Relaxed structures from a DFT study of SiF4 adsorbed on bare bixbyite In2O3(111)

They can include metastable forms and reference structures, such as a clean host or a free molecule. Learned potentials proposed many of the starting structures, and made any amorphous part.

A slab (F4In48O72Si), relaxed in r2SCAN+rVV10 with the first 40 atoms held:
125
Lattice="14.3236 0 0 -7.1618 12.4046 0 0 0 25" pbc="T T F"
O -0.072 6.263 5
O 1.769 9.211 5
O -1.705 9.331 5
O 3.417 6.011 5.369
O -3.668 6.436 5.37
O 0.243 12.359 5.369
O 10.505 0.03 5.508
O 8.788 2.981 5.468
O 1.933 3.287 5.507
O 5.347 3.3 5.468
O 7.343 6.12 5.468
O 9.039 9.083 5.508
In -0.003 8.268 5.784
In 6.966 1.944 5.857
In 9.152 5.06 5.857
In 5.36 5.396 5.857
In -1.804 5.543 5.966
In 3.259 8.071 5.965
In -1.462 11.191 5.966
In 10.611 2.016 6.104
In 3.6 2.203 6.105
In 1.517 5.307 6.093
In 7.268 8.181 6.105
In -3.327 8.433 6.094
In 1.802 11.065 6.093
In 0.326 2.225 6.333
In -5.4 11.005 6.333
In 5.066 11.575 6.333
O 1.904 0.682 6.372
O 12.775 1.308 6.37
O 6.798 10.41 6.373
O 5.116 0.781 6.595
O 11.085 4.04 6.595
O 5.277 7.579 6.595
O -0.346 4.232 6.854
O 3.665 9.989 6.854
O -3.326 10.585 6.854
O 1.596 7.308 7.069
O -1.633 7.364 7.07
O 0.03 10.133 7.069
O 7.229 2.197 7.953
O 5.453 5.049 7.953
O 8.798 5.134 7.951
O 10.512 1.802 8.228
O 3.47 2.401 8.226
O 7.491 8.207 8.236
O 1.935 4.868 8.365
O -3.914 8.292 8.351
O 1.968 11.619 8.388
O 0.311 1.986 8.472
O -5.604 11.157 8.458
O 5.305 11.663 8.48
In 5.374 1.311 8.734
In 2.048 0.834 8.79
In 12.574 1.357 8.799
In 10.527 3.976 8.757
In 5.609 7.13 8.757
In 6.889 10.217 8.897
In -3.579 10.338 8.945
In -0.003 4.141 8.967
In 7.159 4.129 8.974
In 3.583 10.329 8.988
In 1.741 6.912 9.118
In -2.044 7.448 9.131
In 8.715 1.121 9.198
In 3.795 4.291 9.185
In 8.978 6.954 9.153
In 0.263 10.425 9.153
O 3.924 0.012 9.514
O -0.296 6.271 9.466
O 1.874 8.993 9.497
O -1.929 3.385 9.572
O 5.221 9.043 9.625
O -1.626 9.547 9.562
O 6.826 0.06 9.713
O 10.861 5.858 9.689
O 3.807 6.465 9.71
O 5.51 3.116 9.984
O 8.863 3.195 9.986
O 7.083 6.055 9.978
O 12.686 0.948 10.847
O 1.639 0.852 10.88
O -3.978 10.266 11.009
O 7.257 10.512 10.982
O 0.341 4.023 11.085
O 3.507 10.666 11.113
O 3.237 4.222 11.344
O 9.197 7.423 11.252
O 9.039 0.663 11.358
O -1.914 7.531 11.475
In -0.324 6.037 11.604
O 1.553 6.949 11.587
In 2.077 9.102 11.639
O 0.312 10.218 11.618
In -3.736 12.327 11.692
In 7.061 0.013 11.843
In -1.544 2.964 11.837
In 10.73 6.074 11.841
In 3.706 6.25 11.842
In -1.997 9.594 11.773
In 5.405 9.573 11.887
In 14.266 0.018 12.039
In 11.046 0.173 11.989
In 1.792 2.729 11.967
In 8.948 2.849 12.089
In 5.184 3.208 12.086
In 7.367 6.295 12.077
In 8.776 9.336 12.077
O -1.929 4.97 12.435
O 3.83 8.233 12.438
O -1.913 11.586 12.417
O 6.965 2.107 12.461
O 8.982 4.947 12.466
O 5.533 5.282 12.475
O 3.652 1.841 12.566
O 10.899 2.234 12.573
O 6.984 8.291 12.62
O 0.061 1.969 12.899
O 5.424 11.454 12.934
F -3.693 8.976 13.224
O -5.428 11.424 13.153
Si -5.214 11.355 14.748
F -3.709 11.558 15.138
F -5.693 9.958 15.286
F 1.12 0.061 15.483
